DFT results

Calculations on Ti<sub>5</sub>NbAl<sub>6</sub> (space group Immm, #71) with PBEsol yield an average DOS within approximately ±0.4 eV of the Fermi level of 0.807 states/eV per atom, a shear modulus (VRH average) of 71.94 GPa, an E<sub>VRH</sub> of 181.4 GPa, an isotropic Poisson ratio (VRH) of 0.261, a longitudinal wave speed c<sub>L</sub> in a polycrystal of 7.177 km s⁻¹ and a v<sub>t</sub> (polycrystal) of 4.084 km s⁻¹.